First-principles data

| Compound | Space group | Case | Method | V/N [Å³/atom] |
|---|---|---|---|---|
| Sr2ZrTiO6 | P4mm | - | DFT-PBE | 13.5 |
| Al₂LuScO₆ | P2₁/c, No. 14 | external pressure of 12 GPa | DFT-PBEsol | 10.2 |
| In₂AlN₃ | P3̄m1, No. 164 | - | DFT (LDA) | 10.9 |
| ZrSSe | P3m1, No. 156 | - | PET-OMat-S+D3(BJ) (machine-learned potential) | 23.2 |